Calculated properties

Calculations on CuNiAl$_{12}$ (R$\bar{3}$) with optB86b-vdW yield a calculated band gap of 0.00 eV.
Calculations on Na3Tl3Ga2N6 (P-6) with SevenNet-l3i5 (machine-learned potential) yield a shear modulus (Hill average) of 24.00 GPa, a Young's modulus (Hill average) of 63.09 GPa, an elastic constant C11 of 85.43 GPa, an elastic constant C12 of 51.45 GPa, an elastic constant C13 of 26.48 GPa and an elastic constant C33 of 132.0 GPa.
With GGA-PBEsol, we obtain for Rb$_{2}$K$_{2}$ZnBi$_{2}$ (R$\bar{3}$m) (keeping the Cs$_{2}$K$_{2}$ZnBi$_{2}$ lattice) a mean distance to the nearest neighbour of 3.193 Å and a mean distance from the Rb site to its 6 nearest neighbours of 3.863 Å.
With EV93, we obtain for TaW$_{3}$ (Immm) a density of states within about 0.2 eV of the Fermi level of 0.365 states/eV per atom and a mean Fermi velocity of 7.452 10⁵ m/s.
With GGA-PBEsol, we obtain for Sc$_{8}$AsP$_{3}$Te$_{4}$ (R$\bar{3}$m) a calculated band gap of 0.00 eV.
With MACE-MPA-0 (machine-learned potential), we obtain for MnNi$_{5}$Cu$_{6}$ (Immm) a volume of 11.7 Å³/atom.
With r²SCAN, we obtain for TiFe$_{4}$Ir (F$\bar{4}$3m) (uniaxial strain ∥ [001]: -1.2%) (remark: doubtful) a net magnetic moment of 1.68 μB/atom.
Calculations on Co$_{5}$Hg (Cmmm) with r²SCAN yield a net magnetic moment of 1.52 μB/atom.
Calculations on RbRaF$_{6}$ (Pm$\bar{3}$) with GGA-PBEsol (remark: doubtful: the cells may differ in a second way, such as a distortion that only some of them made, so their differences needn't come from the stated change) yield a density of states within about 0.4 eV of the Fermi level of 0.991 states/eV per atom.
Calculations on CuAgAl$_{2}$Te$_{4}$ (P1) (+3% biaxial strain parallel to (001)) with SCAN0 yield a calculated smallest direct gap of 1.524 eV.
With r2SCAN+rVV10, we obtain for Ta$_{8}$Co (I4/mmm) (-3% biaxial strain parallel to (001)) a density of states within about 0.2 eV of the Fermi level of 0.786 states/eV per atom, an energy relative to the unstrained cell of 30.67 meV/atom and a mean in-plane stress, positive in tension of -10.12 GPa.
With HSE06, we obtain for Ba$_{2}$BiTaO$_{6}$ (C2/m) (uniaxial strain ∥ [010]: -1.5%) a mean electron effective mass of 0.48 m_e.
With GGA-PBEsol, we obtain for V5W2Cr (I4/mmm) (at 12 GPa) a volume of 12.8 Å³/atom.
With GGA-PBEsol, we obtain for MgCd2Zn2O5 (Cm) a lattice constant a of 11.09 Å, a lattice constant b of 3.336 Å, a lattice constant c of 8.272 Å, a density of 5.723 g/cm³, a mean distance to the nearest neighbour of 2.010 Å and a β of the conventional cell of 119.3 °.
Calculations on IrCo$_{6}$Pt (P$\bar{6}$m2) with r2SCAN+rVV10 yield a net magnetic moment of 1.57 μB/atom.
With BLYP, we obtain for CsCl-type plutonium monotelluride a net magnetic moment of 2.99 μB/atom.
With PET-OMAD-S (machine-learned potential), we obtain for CaPd$_{5}$AlGa (Cmmm) a transverse speed of sound in a polycrystal of 2.394 km/s and an elastic Debye temperature of 320.7 K.
Calculations on HfNb$_{2}$Ta$_{6}$C$_{6}$ (Immm) with PET-MAD-S 1.6 (machine-learned potential) (remark: without LO-TO splitting) yield a highest zone-center phonon frequency of 666 cm-1.
Calculations on MgVRh$_{4}$Ga$_{2}$ (P4/mmm) with LDA yield a density of states within about 0.2 eV of the Fermi level of 0.835 states/eV per atom, a spin polarisation near the Fermi level of 41.31 %, a largest spin moment on one atom of 0.439 μB, a magnetocrystalline anisotropy (positive for an easy axis) of 0.027 meV/atom, a magnetocrystalline anisotropy per volume (positive for an easy axis) of 0.327 MJ/m³ and an orbital moment of the most magnetic element of -0.008 μB.
Calculations on Mn$_{8}$Cr (I4/mmm) with GGA-PBEsol yield a density of states within about 0.2 eV of the Fermi level of 1.802 states/eV per atom, a spin polarisation near the Fermi level of 32.43 % and a largest spin moment on one atom of 0.997 μB.
Calculations on LaCo$_{2}$Zn$_{2}$ (I4/mmm) (keeping the LaPt$_{2}$Zn$_{2}$ lattice) with r²SCAN yield a net magnetic moment of 0.54 μB/atom.
With GGA-PBEsol, we obtain for ordered Hf$_{0.5}$Zr$_{0.5}$WC$_{2}$ (P2/m) a volume of 11.2 Å³/atom.
With GFN1-xTB (tight binding), we obtain for V$_{4}$TiC$_{5}$ (R$\bar{3}$m) (at a pressure of 3 GPa) a volume of 8.7 Å³/atom.
Calculations on MnAu$_{7}$ (Fm$\bar{3}$m) (keeping the MnRh$_{7}$ lattice) with r²SCAN yield a density of states within about 0.4 eV of the Fermi level of 0.347 states/eV per atom and a largest spin moment on one atom of 4.128 μB.